Simulation summary

| Crystal | Symmetry | Case | Theory | Remark | Result |
|---|---|---|---|---|---|
| polar orthorhombic (Pca21) ZrO2 with Y on 6.25% of the cation sites and compensating vacancies on 1.56% of the O sites | - | (111) film at +1% biaxial strain, one quasi-random Zr30Y2O63 cell, uniform polarization reversal with the polar and spacer layers swapping roles | r²SCAN+rVV10 | this method missed its lab check; real films switch at far lower fields | intrinsic coercive field from the path's steepest slope (forward) 6.6 MV/cm; intrinsic coercive field from the path's steepest slope (backward) 4.8 MV/cm |
| gas-phase ion-pair formation e⁻ + TaEt → Ta⁺ + C2H5⁻ + e⁻ | - | - | r²SCAN-D4//ωB97X-D3(BJ) | not checked against measurements; an atom's spin-orbit lowering may be too small | thermochemical threshold energy at 0 K 10.00 eV |
| amorphous HfO$_2$ with 6.7 OH/nm² | - | reaction O-H* + HfCl4 → O-HfCl3* + HCl at a full inhibitor layer of hexanethiol (bound by HexSH + OH* → C6H13S* + H2O; 4.2 per nm²), less one molecule per cell,, 1.19 nm² supercell, gas pressure 10 Pa | transition-state theory on ωB97M-V//r²SCAN+rVV10 | not checked against measurements; a higher saddle may lie on the way; an unconfirmed saddle; one patch of a glass that a learned potential made; with estimated vibrations | Arrhenius activation energy of the reaction from the adsorbed state (250 °C) 0.97 eV; log10 of the rate constant of the reaction from the adsorbed state in s⁻¹ (250 °C) 3.8; log10 of the reverse rate constant in s⁻¹ (250 °C) 8.6; log10 of the reaction probability per collision (250 °C) 0.0 |
| titanium nitride | - | Li-on-Ti substitution | PBEsol | not checked against measurements | relaxation volume -2.0 Å³; slope of the formation energy with tensile biaxial strain in the (001) plane 60 meV/%; slope of the formation energy with tensile strain under uniaxial stress along [100] 25 meV/% |
| Te adatom on a freestanding 2H-WS$_2$ monolayer | - | - | r²SCAN+rVV10 | not checked against measurements | binding energy of the free neutral atom to the sheet (positive if bound) 0.88 eV |
| gaseous AlI2 | - | - | PBE0-D3(BJ) | - | dipole moment 1.07 D; HOMO energy -6.32 eV; computed HOMO-LUMO gap 2.87 eV; zero-point energy 4.4 kJ/mol; standard entropy at 298 K 327 J/(mol K); harmonic wavenumber of the strongest infrared band 393 cm-1 |
| rutile (titanium dioxide) | - | Cu-on-Ti substitution | HSE06 | this method missed its lab check on levels | emission width at 300 K (electron capture at charge -1) 0.64 eV |
| disilicon dinitride oxide | Cmc2$_1$ | C-on-N substitution, charge 0, spin 1/2, about C1 symmetry, nucleus: N with 3 Si at 1.72 to 1.73 Å, 2.82 Å from the atom with the most spin | r²SCAN on HSE06 geometries | - | quadrupole coupling eQVzz/h of ¹⁴N -2.05 MHz; net spin on the atom (in its Voronoi cell) 0.034 electrons |
| noncentrosymmetric orthorhombic Pca2₁ polymorph of Hf$_{0.75}$Zr$_{0.25}$O$_2$ | - | mechanically free, single Hf$_{24}$Zr$_8$O$_{64}$ SQS, monodomain, long axis as 1, polarization as 3, sign of P taken from the fluorite reference | HSE06 | not checked against measurements | piezoelectric constant e33 -1.32 C/m²; piezoelectric constant e31 -1.87 C/m²; piezoelectric constant e32 -1.49 C/m²; piezoelectric constant e15 -0.31 C/m²; piezoelectric constant e24 0.57 C/m² |
| H-adsorbed a-InGaZnO$_4$ (surface density 12.0 H nm⁻², no preadsorbed species) | - | removal of one surface atom as H2O(g), A = 1.16 nm² per surface cell | RPBE//r²SCAN+rVV10 | not checked against measurements; a rebuilt layer, which a real surface needn't reach; an upper bound; one patch of a glass that a learned potential made | removal energy (at the easiest site found, with any ligands taken from the surface) 0.65 eV |
| gaseous Mo(CO)3(CNMe) | - | name: tricarbonyl(methyl isocyanide)molybdenum | ωB97M-V//ωB97X-D3(BJ) | - | C 2p share of the extra electron's orbital in the relaxed anion 48 %; Mo 4d share of the extra electron's orbital in the relaxed anion 17 %; Mo 5s share of the extra electron's orbital in the relaxed anion 8 %; N 2p share of the extra electron's orbital in the relaxed anion 7 %; O 2p share of the extra electron's orbital in the relaxed anion 6 %; share of the extra electron's orbital in the relaxed anion that lies outside the free atoms' occupied shells 8 % |
| polar orthorhombic (Pca21) ZrO2 with N on 1.56% of the anion sites and F on 1.56% of the anion sites | - | mechanically free, Zr$_{32}$O$_{62}$NF cell, monodomain, long axis as 1, polarization as 3, sign of P taken from the fluorite reference | PBEsol | not checked against measurements | elastic constant C11 367 GPa; elastic constant C22 375 GPa; elastic constant C33 369 GPa; elastic constant C23 127 GPa; elastic constant C13 113 GPa; elastic constant C12 146 GPa |
| gas-phase reaction Ga(tBu)3 + H2O → Ga(tBu)2(OH) + isobutane | - | - | ωB97M(2)//PBE0-D3(BJ) | not checked against measurements | reaction enthalpy at 298 K -110.4 kJ/mol |
| (In, Nb) co-doped monoclinic Hf$_{0.5}$Zr$_{0.5}$O$_2$ (P21/c) with 12.5% In and 12.5% Nb on the cation sites | - | zero stress, one Hf$_{12}$Zr$_{12}$In$_4$Nb$_4$O$_{64}$ special quasirandom structure (SQS) | PBEsol | not checked against measurements | shortest edge of the pseudocubic cell 5.104 Å; middle edge of the pseudocubic cell 5.185 Å; longest edge of the pseudocubic cell 5.281 Å |
| F on O's site in amorphous In-Ga oxide (In:Ga = 1:2) | - | at an O site originally bonded to Ga at 1.86 Å, Ga at 1.87 Å, Ga at 2.06 Å | HSE06 | a learned potential made the glass; not checked against measurements; one site in one model; includes a lasting rearrangement of the glass | transition level below conduction band (+1/-1) -0.98 eV |
| otherwise H-covered Si(110) | - | reaction BH3(g) → BH2* + H* (dissociative adsorption) at two top atoms that surface each other across a trough (bare Si and bare Si), 1.25 nm² cell | ωB97M-V//r²SCAN+rVV10 | not checked against measurements | reaction energy (from the separated reactants to the product) -2.33 eV |
| VO(H$_3$SiO$_4$)(OH)(H$_2$O)$_3$⁺ (aq) | - | distorted octahedral, singlet, ligand bound by 1 O, protonated at O ×3; ligand, in any protonation state: silicate | B3LYP-D4/C-PCM with no outer waters | - | highest harmonic wavenumber 3828 cm-1 |
| (101)-oriented α-cristobalite SiO$_2$ with 4.9 single surface silanol groups per square nanometer | - | etch step (*O)SiF3 + H2(g) → *OH + SiHF3(g) (H2 breaking the last Si-O back bond; once the site has reacted with 2 HF), 1.63 nm² slab model | HSE06-D3(BJ)//r²SCAN+rVV10 | r2SCAN+rVV10 missed its lab check on barriers | activation barrier (from the adsorbed state) 2.29 eV; transition-state energy (relative to the separated reactants) 2.21 eV; reverse barrier (from the adsorbed products) 1.33 eV; overall barrier (largest rise from any state to a later one, desorption included) 2.29 eV |
| the reaction CHNH* → CH* + NH* on Al/Co-terminated CoAl(110) | - | - | harmonic transition-state theory on RPBE//rev-vdW-DF2 | - | log10 of the forward rate constant in s⁻¹ (200 °C) 3.4; log10 of the forward rate constant in s⁻¹ (300 °C) 5.1; log10 of the forward rate constant in s⁻¹ (400 °C) 6.3; log10 of the backward rate constant in s⁻¹ (300 °C, per site at unit coverages) 2.6 |
| amorphous phase of In-Ga-Zn-O with 2:1:1 cation stoichiometry | - | In atom (bonded to 6 O at 2.10 to 2.49 Å), quenched, defect-free, sample ID 2 | r2SCAN | such values missed their lab check, which had only other elements; a learned potential made the glass | quadrupole coupling C_Q of ¹¹⁵In 233 MHz; field-gradient asymmetry η 0.64 |
| an extra Ru atom in amorphous GeSe2 | - | charge +1, Fermi level at mid-gap, mean over cells' lowest sites | PBEsol on r²SCAN geometries | not checked against measurements; a learned potential made the glass; the guest binds to a flaw of the glass in some cells; an electronic state is unsure | solution energy (against bulk Ru) 0.06 eV; solution energy (against a free Ru atom) -7.71 eV |
| polar orthorhombic HfO$_2$ (space group 29) with cation-site Al at 6.25% and compensating O vacancies on 1.56% of the O sublattice | - | (111)-oriented film, ε = +1% (biaxial), one Hf$_{30}$Al$_2$O$_{63}$ special quasirandom structure, monodomain, x1 along the long cell axis, x3 along P referenced to fluorite | r2SCAN | not checked against measurements | piezoelectric constant e33 -1.35 C/m²; piezoelectric constant e31 -2.67 C/m²; piezoelectric constant e32 -1.71 C/m²; piezoelectric constant e15 -0.53 C/m²; piezoelectric constant e24 0.76 C/m² |
| the aqueous cleavage of the Si-C bond of Si(NH2)3-CH2SiH3 (a cluster model of SiCN) by F⁻ | - | 3 further explicit waters, etchant at 1 mol/L, associative path | LC-ωPBE-D3(BJ)/SMD//B3LYP-D4 | this method missed its lab check; the change with temperature is unreliable | log10 of the Eyring rate per bond in s⁻¹ (80 °C, 1 mol/L of etchant) -12.8 |
| β-silicon nitride | - | B-on-Si substitution neighboring a C-on-N substitution, charge +2, C1 symmetry, local vibrational mode: the 2nd highest of 3 | r2SCAN | - | harmonic wavenumber 1191 cm-1; harmonic wavenumber (¹⁰B in place of ¹¹B at the defect's B) 1223 cm-1; harmonic wavenumber (¹⁵N in place of ¹⁴N at an N 1.47 Å from the defect's B) 1184 cm-1 |